r²SCAN+rVV10 run on orthorhombic ordered CrSI0.5Br0.5 [Pmm2] finished: computed direct gap E_g^dir = 0.82 eV
anisotropic Eliashberg theory in PBEsol run on Ba3Pd [P-3m1] finished: superconducting critical temperature T_c (anisotropic Migdal–Eliashberg) = 0.0 K
r²SCAN run on BaPd2Al2 [I4/mmm] finished: hyperbolic bandwidth = 0.00 eV, CIE 1976 a,b chroma = 12, L* colour parameter = 88, CIELAB a* = -3, CIELAB yellow-blue coordinate b* = 11, smallest eigenvalue of the plasma frequency tensor = 3.40 eV
r²SCAN run on orthorhombic YbNi4Si [Cmmm] finished: E_f = -0.5 eV per atom
r²SCAN run on Y2AgCd [P4/mmm] finished: ρ(300 K) = 34 micro-ohm cm
r²SCAN, of the electrons alone run on triclinic CdAlCl4 [P-1] finished: Δn = 0.049, refractive index = 1.743
r²SCAN+rVV10 run on tetragonal K2HgF4 [I4/mmm] finished: mass density = 4.41 g/cm3, energy relative to the most stable decomposition products = 66 meV/atom, cohesive energy (E_coh) = 3.25 eV per atom
HSE06 run on chalcopyrite BeGeAs2 finished: computed direct gap E_g^dir = 1.69 eV, mass density = 4.87 g/cm3, energy relative to the most stable decomposition products = -63 meV/atom
r²SCAN+rVV10 run on rhombohedral KAl2As2 [R-3m] finished: E_f = -0.5 eV per atom
r²SCAN, static, by perturbation theory run on monoclinic ordered Zr1.5Ti0.5GeO6 [C2] finished: static Kurtz–Perry effective NLO coefficient d_KP = 2.48 pm/V, largest zero-frequency second-harmonic coefficient d for co-polarized fields = 3.58 pm/V
r²SCAN+rVV10 run on monoclinic HfGeTe4 [C2/m] finished: mass density = 6.39 g/cm3, energy relative to the most stable decomposition products = 84 meV/atom, cohesive energy (E_coh) = 3.91 eV per atom; vs measured: HfGeTe4 (orthorhombic, Cmc21): density = 7.35 g/cm³ (113 K, X-ray density)
r²SCAN+rVV10 run on tetragonal LiAgSO4 [I-4] finished: computed Kane energy parameter of the lowest vertical band-to-band transition = 0.03 eV
r²SCAN run on double perovskite La2ZnPtO6 finished: relative coherence contribution to the lattice thermal conductivity at room temperature (BTE, r2SCAN) = 10 %, r2SCAN anisotropy ratio (max/min) of the lattice thermal conductivity κ_L at room temperature = 1.3, smallest principal value of the lattice thermal conductivity tensor at room temperature calculated with the r²SCAN functional = 3.46 W/(m·K), mean relative phonon linewidth at room temperature (r2SCAN) = 3.0 %, largest eigenvalue of κ_lat (r2SCAN, phonon BTE, T = 300 K) = 4.47 W/(m·K), κ-weighted median phonon MFP (r2SCAN, BTE, 300 K) = 34.2 nm
rev-vdW-DF2 run on rhombohedral CuI [R-3m] finished: net magnetization = 0.0 μB per atom
r²SCAN run on monoclinic ordered Sr0.5Ca3.5Pd [C2/m] finished: fraction of incident solar radiation absorbed by a flat surface = 30 %, −ε′/ε″ (633 nm) = 1.63, 633 nm reflectivity = 74 %, luminous transmittance in daylight (10 nm film) = 60 %, variation of reflectance R with polarisation at 633 nm = 9 points, imaginary part of the interband dielectric function averaged over 800–2500 nm = 35.9
r²SCAN run on cubic double perovskite Sr2CdWO6 finished: electron density-of-states effective mass = 5.05 m_e, m*_e along the lightest axis = 2.29 m_e, m*_e along the heaviest axis = 2.29 m_e, CB to CB+1 separation ΔE at the CBM k-point = 0.94 eV, m*_DOS,h = 7.92 m_e, hole effective mass in the lightest direction = 0.72 m_e
r²SCAN run on Ba2Cd [I4/mmm], wavelength: 633, thickness: 10 finished: smallest eigenvalue of the plasma frequency tensor = 3.09 eV, second-highest principal plasma energy divided by the highest = 1, 633 nm reflectivity = 60 %, −ε′/ε″ (633 nm) = 0.83, L* colour parameter = 77, CIELAB a* = 4
r²SCAN run on monoclinic MoO2 [P21/c] (remark: the magnetic order is undecided) finished: net magnetization = 0.0 μB per atom
Boltzmann equation in r²SCAN run on OsAsP [P2/m], temperature: 300 finished: BTE-calculated mean phonon thermal conductivity κ_ph at room temperature using the r²SCAN functional = 28.05 W/(m·K)
r²SCAN run on hexagonal Th2Be2I [P63/mmc] (remark: the magnetic order is undecided) finished: net magnetization = 0.2 μB per atom
r²SCAN run on orthorhombic Ho2Ni2BeB6 [Cmmm] finished: mass density = 7.73 g/cm3, energy relative to the most stable decomposition products = 14 meV/atom, electronic density of states at the Fermi level N(E_F) = 0.28 per eV per atom
r²SCAN+rVV10 run on triclinic NbSe2Cl2 [P-1] finished: mass density = 4.49 g/cm3, energy relative to the most stable decomposition products = -9 meV/atom, cohesive energy (E_coh) = 4.13 eV per atom
r²SCAN run on tetragonal AcAgBi2 [I4/mmm] finished: mass density = 10.21 g/cm3, energy relative to the most stable decomposition products = -13 meV/atom, cohesive energy (E_coh) = 3.40 eV per atom, electronic density of states at the Fermi level N(E_F) = 0.27 per eV per atom
r²SCAN run on rhombohedral ScIn(BO3)2 [R-3] finished: net magnetization = 0.0 μB per atom
time-dependent r²SCAN run on tetragonal Li3VS4 [I-42m] finished: position of the main maximum of −Im(1/ε) in TD-DFT = 18.8 eV
r²SCAN+rVV10 run on InSnBr3 [Cmcm] finished: atomic volume = 33 Å³ per atom
G0W0 with spin-orbit coupling run on orthorhombic CaPbTi2O6 [Pmc21] finished: computed E_gap = 3.7 eV
r²SCAN run on Ba2GaTaO6 [Fm-3m] finished: electronic part of the relative permittivity (ε_el) = 4.49, frequency of the lowest-lying optic mode at the zone centre = 132 1/cm, maximum phonon frequency ω_max at Γ (with NAC) = 789 1/cm, mean wavenumber of the polar vibrational modes = 218 1/cm
perturbation theory for the dielectric response (r²SCAN) run on tetragonal Tl2HgSnSe4 [I-42m] finished: electronic dielectric constant used for the polaron calculation = 9.27
r²SCAN+rVV10 run on hexagonal Ba4OBr6 [P63mc] finished: mass density = 4.78 g/cm3, energy relative to the most stable decomposition products = -35 meV/atom, cohesive energy (E_coh) = 4.55 eV per atom
r²SCAN, averaged at 300 K run on orthorhombic Li2SiO3 [Cmc21] finished: average hole effective mass = 2.72 m_e
PBEsol, fully quasi-harmonic run on tetragonal NaTmTl4Pb2 [I4/mmm] finished: fully quasi-harmonic average linear thermal expansivity at room temperature using the PBEsol functional = 31.3 ppm/°C